Simulation summary

the step Co(CH3C(O)CC(CH3)O)* → Co* + CH3C(O)CC(CH3)O* on the (110) face of CoSi2, Co/Si-terminated was studied in RPBE//rev-vdW-DF2 (remark: this method puts whole depositions too far uphill; the surface itself rearranges), where its reaction energy for separately adsorbed reactants and products equals -0.43 eV.